First-principles data

PET-OMat-S (machine-learned potential) predicts that the neutral nickel vacancy in Fe-Ni compound Fe2Ni in I4/mmm (in-plane strain: -0.5% biaxial, plane: (001), cell size: 27 atoms, μ_Fe at the Fe-rich limit) has a defect formation energy of 1.87 eV. r²SCAN gives the neutral platinum vacancy in Pt-Zn compound PtZn2 in Fm-3m (Zn-rich environment, 24 atoms per supercell) (remark: doubtful) a defect formation energy of 0.93 eV.